First-principles data

PBEsol predicts that NaLiGa2Se4 (C2221) (+1% uniaxial strain along [010]) has an electron effective mass of 0.25 m_e. PBE gives BSbO4 (P3121) an electron effective mass of 0.49 m_e. r2SCAN+D3(BJ) predicts that AuHO (Aem2, No. 39) ((100) in-plane biaxial strain of -2.4%, no out-of-plane cell relaxation) has an electron effective mass of 0.66 m_e. PBE gives ordered Hf0.5Ti0.5O2 (P21/m, No. 11) ((010)-plane biaxial strain: -1.2%) an electron effective mass of 1.48 m_e. PBE gives LiNaNb2O6 (R3, No. 146) ((11-20)-plane biaxial strain: +1.6%) an electron effective mass of 1.12 m_e. LDA predicts that S2Se4Sn3 (R3, No. 146) has an electron effective mass of 0.28 m_e. PBE gives Bi2CrO8Ti (I-4, No. 82) (remark: doubtful) an electron effective mass of 1.88 m_e. r2SCAN gives trigonal K3NaO8Se2 (uniaxial strain ∥ [1-100]: -1.5%) an electron effective mass of 0.56 m_e.